Computed values

## Tl2PbO4 (Fd-3m)
DFT-HSE06 results
computed least direct gap: 2.29 eV
computed band gap with spin-orbit coupling: 2.09 eV
computed least direct gap with spin-orbit coupling: 2.21 eV

## Na5LiNi2C2O14P2 (Pm, monoclinic)
DFT-HSE06 results
computed least direct gap: 5.37 eV